First-principles data

optB88-vdW//rev-vdW-DF2 predicts that NH-covered Mo(111) (periodic surface cell of 1.2 square nanometres) has a ΔEf per adsorbate at 0.8 nm^-2 vs. NH3(g) and H2(g), mean of -0.93 eV, a ΔEf per adsorbate at 3.3 nm^-2 vs. NH3(g) and H2(g), mean of -1.05 eV, a ΔEf per adsorbate at 5.8 nm^-2 vs. NH3(g) and H2(g), mean of -0.94 eV and a ΔEf per adsorbate at 7.5 nm^-2 vs. NH3(g) and H2(g), mean of -0.89 eV. r2SCAN+rVV10 gives a 3-atom Rh nucleus on low-cristobalite SiO2(101) covered with 4.9 Si-CH3 moieties per nm² (most stable 3D or vertical isomer) a shortest Rh-Rh internuclear distance in the cluster of 2.36 angstrom, a shortest bond length to surface H of 2.06 angstrom, a cluster charge by Bader (QTAIM) partitioning of 0.00 e, a ms of the cluster (Hirshfeld, net) of 3.0 μ_B and an E_adh, frozen free-cluster reference (positive = bound) of 1.39 eV. rev-vdW-DF2 on r2SCAN+rVV10 geometries predicts that single V atom on free-standing ML 1T-SnS2 with a top-bottom S vacancy pair at the shortest possible separation (remark: the same calculation in r2SCAN+rVV10 missed its lab check; a lower state that displaces an atom of the sheet isn't counted) has a binding energy at the global-minimum site with respect to the free atom, positive if bound of 5.64 eV and an energy change from an adatom on the pristine sheet to the most stable site of -0.60 eV. RPBE on rescaled r2SCAN geometries gives one additional N atom incorporated in an amorphous MoN matrix (without zero-point correction, top of the lowest-barrier long-range migration path in one cell, molybdenum neighbors at 1.86, 2.03 and 2.26 Å) (remark: not checked against measurements; the glass itself settled at a saddle, which makes this unsure; one hop may have a higher saddle; the chain of hops may not join up in DFT; exchange with the host's own atoms wasn't searched, and may be easier; for H in metallic glasses such barriers are mostly above the measured ones; a learned potential made the glass) an activation energy for permeation per atom relative to N2 gas of 2.19 eV.